We ran r²SCAN+U on Lu2MnZrO6 in P21/c and found that its ρ_calc is 7.91 g/cm^3 and its decomposition energy (negative if stable) is 74 meV per atom.
When BaAg2SnS4 in I222, #23 is calculated with DFT (r2SCAN), the ρ_calc is 4.90 g/cm^3, the decomposition energy (negative if stable) is -45 meV per atom and the cohesion energy is 3.77 eV atom⁻¹. In experiments on it, the density is 5.022 g/cm³ (orthorhombic, X-ray density).
When Tb2NiIr in P21/m is calculated with DFT (r2SCAN), the ρ_calc is 11.39 g/cm^3, the decomposition energy (negative if stable) is 14 meV per atom and the density of states at the Fermi energy is 0.50 per eV per atom.
We ran DFT (r2SCAN) on InS (indium(II) sulfide) in Pnnm, #58 and found that its ρ_calc is 4.91 g/cm^3, its decomposition energy (negative if stable) is -37 meV per atom and its cohesion energy is 3.38 eV atom⁻¹. Experimentally, InS (Pnnm) has a density of 5.18 g/cm³.
We ran DFT (r2SCAN) on Zr2Co3Ga in P63/mmc, #194 and found that its ρ_calc is 8.09 g/cm^3, its decomposition energy (negative if stable) is 45 meV per atom, its cohesion energy is 5.07 eV atom⁻¹ and its density of states at the Fermi energy is 0.47 per eV per atom.
We ran DFT (r2SCAN) on rock-salt SrO in Fm-3m and found that its ρ_calc is 5.01 g/cm^3, its decomposition energy (negative if stable) is -830 meV per atom and its cohesion energy is 5.29 eV atom⁻¹. Experiment gives it a density of 4.9 g/cm³ and a cohesive energy of 247 kcal/mol (298 K).
When Rb2MgCl4 in I4/mmm, #139 is calculated with r²SCAN+rVV10, the ρ_calc is 2.84 g/cm^3, the decomposition energy (negative if stable) is -3 meV per atom and the cohesion energy is 3.56 eV atom⁻¹.
When RaSc2O4 in Pnma, #62 is calculated with DFT (r2SCAN), the ρ_calc is 6.48 g/cm^3, the decomposition energy (negative if stable) is 101 meV per atom and the cohesion energy is 6.42 eV atom⁻¹.